DFT results

Within r2SCAN, sulvanite Cu3NbS4 (temperature: 300, carriers: holes, doping: 19) is found to have a p-type power factor anisotropy at room temperature (AMSET, best-axis peak over worst-axis value at the same doping) of 1.0, a peak p-type ZT at room temperature with an assumed lattice thermal conductivity of 0.43, a hole deformation potential Ξ_h of 0.5 eV, an optical dielectric constant (AMSET input) of 6.1 and a static dielectric constant ε_s (AMSET input) of 6.4.
Within r2SCAN+U, Ba2CuScO4 (P4/mmm) (temperature: 300, carriers: holes, doping: 19) is found to have a p-type power factor anisotropy at room temperature (AMSET, best-axis peak over worst-axis value at the same doping) of 4.1, a peak p-type ZT at room temperature with an assumed lattice thermal conductivity of 0.10, a hole deformation potential Ξ_h of 1.8 eV, an optical dielectric constant (AMSET input) of 4.3 and a static dielectric constant ε_s (AMSET input) of 18.2.
BeSnP2 (I-42d) (temperature: 300, carriers: holes, doping: 19) was studied in r2SCAN, where its p-type power factor anisotropy at room temperature (AMSET, best-axis peak over worst-axis value at the same doping) equals 1.0, its peak p-type ZT at room temperature with an assumed lattice thermal conductivity equals 0.53, its hole deformation potential Ξ_h equals 2.3 eV, its optical dielectric constant (AMSET input) equals 9.8 and its static dielectric constant ε_s (AMSET input) equals 11.8.
Within r2SCAN, ScAlCO (R-3m) (temperature: 300, carriers: holes, doping: 19) is found to have a p-type power factor anisotropy at room temperature (AMSET, best-axis peak over worst-axis value at the same doping) of 378.8, a peak p-type ZT at room temperature with an assumed lattice thermal conductivity of 0.52, a hole deformation potential Ξ_h of 4.8 eV, an optical dielectric constant (AMSET input) of 7.8 and a static dielectric constant ε_s (AMSET input) of 21.8.